Computed values

When CaCl2 (calcium chloride) (Pca21, orthorhombic) is calculated with r2SCAN+rVV10, the net spin moment is 0.0 μ_B/atom.

When AlNa5S4 (P-42m, tetragonal) is calculated with HSE06, the net spin moment is 0.0 μ_B/atom.

We ran HSE06 on AlInAg2Te4 (I-4, tetragonal) and found that its theoretical Eg is 1.5 eV.

When ZnCa2Te (Fm-3m, cubic) is calculated with r2SCAN+rVV10, the mean atomic volume is 27 Å^3/atom.

When V2AlCoO8 (Cm, monoclinic) is calculated with r²SCAN, the static relative permittivity is 18.

We ran r2SCAN+rVV10 on PbNi2Lu2 (Cmmm, orthorhombic) and found that its net spin moment is 0.0 μ_B/atom.

We ran r²SCAN on LaBa4SbTe4 (I4/mmm, tetragonal) and found that its electronic part of the relative permittivity at the r²SCAN level is 7.25.

We ran PBEsol on HgPd5Se (P4/mmm, tetragonal) and found that its ρ_max/ρ_min over crystal directions is 1.28, its smallest principal value of the phonon-limited resistivity tensor at 300 K is 18.47 μΩ cm, its square-wire resistivity ρ (w = 8 nm, T = 300 K) is 47.6 μΩ cm, its electron momentum relaxation time at 300 K (Drude model) is 25.3 fs, its Drude plasma frequency ωp from PBEsol is 2.99 eV and its electron-phonon resistivity at 77 K in the Ziman approximation is 4.05 μΩ cm.